The reaction PH2C(CH3)3(g) → PHC(CH3)3* + H* (dissociative adsorption; PHC(CH3)3 goes to the In atom and H to the P atom) at two top atoms that face each other across a trough (bare In and bare P) on clean InP(110) (1.47 nm² cell) was studied in r2SCAN+rVV10, where its saddle-point distance R(P···In) of the bond formed in the reaction equals 2.58 Å, its saddle-point distance R(H···P) of the bond formed in the reaction equals 1.58 Å, its saddle-point distance R(P···H) of the bond broken in the reaction equals 1.98 Å and its lower limit on νi of the TS imaginary mode equals 289 1/cm.